When Ge4SeTe2S (Cm, no. 8) is calculated with DFT-LDA (remark: doubtful: it includes the strain energy of another functional's geometry), the formation energy referenced to the Pm phases of Ge4SeTe3 and Ge4SeS3 is 23.50 meV per atom.